Calculated properties

DFT (r2SCAN) predicts that ScCsPo2 (P63/mmc) has an Eg (r2SCAN, no SOC) of 0.95 eV.
DFT (r2SCAN) predicts that Rh3Sr2Sb2 (C2/m) has a nearest-neighbour Rh–Sb distance of 2.57 angstrom and a nearest-neighbour Sr–Rh distance of 3.22 angstrom.
DFT (r2SCAN) predicts that NiSc2As2 (P63mc) has a plasma frequency of 0.93 eV, a root mean square (RMS) electron velocity on the Fermi surface of 2.34 ×10⁵ m/s, a ρ0 × λ of 187 ×10⁻¹⁶ Ω m², an ωp,min of 0.83 eV, a largest principal plasma frequency of 0.97 eV and a resistivity–mean free path product along the best axis of 170 ×10⁻¹⁶ Ω m².
r2SCAN+U predicts that MnTe6O13 (R-3) has a maximum spin moment within an atomic sphere of 4.22 μ_B.